First-principles data

We ran r²SCAN on alpha-cobalt sulphate (P = 3 GPa) and found that its largest local spin magnetic moment μ<sub>spin</sub> is 2.569 Bohr magnetons. In experiments on CoSO4 (α, Cmcm) at ambient pressure, the ordered moment is 3.3 μB (for Co, 4.2 K).
We ran MACE-MPA-0+D3(BJ) (machine-learned potential) on Mo2 S6 W1 (Cm) (uniaxial strain ∥ [010]: -1.5%) and found that its V/N is 17 A^3/atom.
When SnPb2CGe2 (P3m1) is calculated with rev-vdW-DF2, the density ρ is 7.504 g/cm^3, the avg. NN distance r<sub>NN</sub> is 2.543 angstrom, the cell parameter a is 3.647 angstrom, the unit-cell edge length c is 13.26 angstrom and the mean distance between the Pb site and its first-shell neighbors is 2.827 angstrom.
When rutile tin(IV) oxide (P4<sub>2</sub>/mnm) (biaxial ε<sub>∥</sub> = +0.8%, (001) plane) is calculated with GLLB-SC, the computed energy band gap is 2.9 eV. As measured, unstrained SnO2 (tetragonal, P42/mnm) has a band gap of 3.6 eV.
We ran LAK on ordered IrPtGe<sub>0.5</sub>Si<sub>1.5</sub> (Pm) (uniaxial strain ∥ [100]: +3%) and found that its density of states within about 0.2 eV of the Fermi energy is 0.159 states/eV per atom.
We ran r²SCAN on a sheet of Bi5SbSeTe8 (+1.5% uniaxial strain along a shortest lattice vector) and found that its conduction band minimum below the vacuum level is 4.5 eV.
When Fe3 Mn1 (C2/m) (biaxial ε<sub>∥</sub> = +1%, (001) plane) is calculated with PBE (remark: doubtful), the total magnetic moment per atom is 0.8 Bohr magnetons per atom.
We ran PBE on Cr1 Li1 O6 Si2 (C2/c) (nonmagnetic calculation) and found that its total energy with respect to the ferromagnetically initialized calculation is 1639 meV per Cr atom.
When Mn1 N2 Ti1 (P6<sub>3</sub>/mmc) is calculated with revPBE (remark: not the ground state), the density of states within about 0.2 eV of the Fermi energy is 0.713 states/eV per atom, the electron spin polarization in an energy window around E<sub>F</sub> is 14.43 % and the largest local spin magnetic moment μ<sub>spin</sub> is 2.323 Bohr magnetons.
We ran PBEsol on TiO<sub>2</sub> (titanium(IV) oxide) (P4<sub>2</sub>/nmc) (constrained to the HfO<sub>2</sub> lattice) (remark: without LO-TO splitting) and found that its top zone-centre optical mode is 577 cm^-1. In the lab, unstrained TiO2 (rutile, P42/mnm) shows a highest zone-centre phonon of 826 cm⁻¹ (Raman-active B2g mode).
We ran PBE on I4 Li2 Mg1 (P-42m) (remark: doubtful) and found that its m<sub>h</sub>* (harmonic average over directions) is 1.039 m_e.
We ran MACE-MPA-0 (machine-learned potential) on Cu1 I2 Na1 O6 (Pc) and found that its lowest zone-center optical phonon frequency (negative if imaginary) is 30.93 cm^-1.